First-principles data

Formula; Space group; Method; Lattice parameter a [Å]; ρ_calc [g/cm3]; Average nearest-neighbour interatomic distance [Å]; min. Ni–1NN distance [Å]; First-shell Ni bond distance (max.) [Å]
Al1 Cr1 Ni1 Ti1; F-43m; DFT-r2SCAN; 6.073; 5.502; 2.630; 2.630; 2.630